Sr₃Al₄ (Cmcm, #63) by r2SCAN meta-GGA -> Sr-4d N(EF) per eV per Sr atom 0.58, Al-3p N(EF) per eV per Al atom 0.51
Fe₂HfAl (Fm3̄m, #225) by r2SCAN meta-GGA -> bulk elastic modulus 122 GPa
BaGe₅ (Imma, #74) by r2SCAN meta-GGA -> occupation n_5p per Ba atom 6.0, occupied Ba 5p band center relative to the Fermi level -14.35 eV, occupation n_4s per Ge atom 1.5, occupied Ge 4s band center relative to the Fermi level -8.30 eV, occupation n_4p per Ge atom 2.7, occupied Ge 4p band center relative to the Fermi level -3.58 eV
C12H22CaO14 (C2) by r2SCAN+rVV10 -> Vzz at the Ca nucleus 0.63 ×10²¹ V/m², asymmetry parameter of the electric field gradient at Ca 0.92, magnitude of CQ(Ca) 0.618 MHz, highest zero-field quadrupole resonance frequency of the Ca nuclei 0.120 MHz
WMoSe₄ (P3̄m1, #164) by r2SCAN+rVV10 shifted to the HSE06 gap -> static refractive index n(0) 3.53, ion-clamped dielectric constant 12.4, refractive index at 589 nm 4.31, static electronic birefringence 0.711, refractive-index anisotropy at 589 nm 1.390, direct absorption onset at α = 1 μm⁻¹ 1.85 eV
BaLa4S5 (C2/m) by r2SCAN+rVV10 -> Ba-5d N(EF) per eV per Ba atom 0.47, La-5d N(EF) per eV per La atom 0.78, La-4f N(EF) per eV per La atom 0.18, S-3p N(EF) per eV per S atom 0.055
CuSn₂As₃ (Cc, #9) by r2SCAN+rVV10 (remark: metallic, and in good metals electrons carry most of the heat) -> bulk modulus divided by modulus of rigidity 2.02, longitudinal wave velocity 4.35 km/s, shear-wave speed cs 2.38 km/s, average sound velocity 2.65 km/s, Debye temp. 269 K, theoretical minimum κL 0.59 W/m-K
RbTlUBr₆ (P3̄1c, #163) by r2SCAN+U -> NV (300 K) 1.9e+20 cm^-3, energy offset ΔE to the next same-spin valence band 0.00 eV, energy separation between the spin-up and spin-down valence-band maxima 0.67 eV
Sc3PtIn3Ge2 (P-62m) by r2SCAN meta-GGA -> distance between the nearest indium and germanium atoms 2.70 Å, distance between the nearest platinum and indium atoms 2.73 Å, distance between the nearest scandium and platinum atoms 2.88 Å
BaPd₂In₄ (Pnma, #62) by r2SCAN meta-GGA -> occupation n_5p per Ba atom 5.9, occupied Ba 5p band center relative to the Fermi level -13.76 eV, occupation n_4d per Pd atom 9.4, occupied Pd 4d band center relative to the Fermi level -3.08 eV, occupation n_5s per In atom 1.2, occupied In 5s band center relative to the Fermi level -5.45 eV
PdGeSe (Pca2₁, #29) by r2SCAN meta-GGA -> N(EF) 0.019 per eV per atom
CoRhIrPt (P4mm, #99) by r2SCAN meta-GGA (remark: metallic, and in good metals electrons carry most of the heat) -> bulk modulus divided by modulus of rigidity 1.94, longitudinal wave velocity 5.22 km/s, shear-wave speed cs 2.88 km/s, average sound velocity 3.21 km/s, Debye temp. 401 K, theoretical minimum κL 1.1 W/m-K